Computed values

DFT (r2SCAN) gives the (1 1 0) YHf4Ru5 surface (No. 123) (4.6 Å thick film) a workfunction of 4.10 eV.
DFT (r2SCAN) gives substitutional chlorine on the carbon site (next to 3 Ti and 3 V) in Ti4VAl2C3 (No. 166) (1 of 12 replaced) an energy of substitution of 2.65 eV.
EV93 gives the (11-20) surface of hexagonal Gd2O3 (P-3m1) (5.6 Å film) a largest single-site spin moment (m_max) of 6.746 μ_B.
HSE12s gives the (11-20) LaPdSi surface (No. 194) (8.4 Å thick film) a calculated energy gap of 0.00 eV.
DFT-PBEsol gives CuNbO3 (No. 14) a CBM effective mass of 1.23 m_0.
DFT (LDA) gives the (11-20) K2CuCoH6 surface (No. 164) (5.6 Å thick film) (remark: doubtful: it includes the strain energy of another functional's geometry) a surface energy σ of 0.43 J/m2.
DFT-PBEsol predicts that substitutional iron on the germanium site in α-cristobalite GeO2 (1 of 8 replaced) has an energy of substitution of 2.59 eV.
DFT (r2SCAN) predicts that a neutral Au vacancy (10-fold site) in Au7AgGa2Sb2 (I4/mmm) (24-atom cell, from the pure elements) has a ΔEf of 0.64 eV.
DFT (LDA) gives the (1 0 0) VNi2Ga surface (No. 139) (3.9 Å thick film) (remark: doubtful: it includes the strain energy of another functional's geometry) a surface energy σ of 2.18 J/m2.
DFT (r2SCAN) predicts that Ta4VPd (No. 38) has a Ta–neighbour distance averaged over the 8 closest atoms of 2.796 Å.
hybrid DFT (HSE06) gives HfIrIn (No. 189) (remark: doubtful: it includes the strain energy of another functional's geometry) an enthalpy of formation of -0.76 eV per atom.
MS1 gives substitutional iridium on the beryllium site in orthorhombic BeSiN2 (No. 33) (1 of 8 replaced) a total magnetic moment per cell of 3 μ_B and a largest single-site spin moment (m_max) of 1.712 μ_B.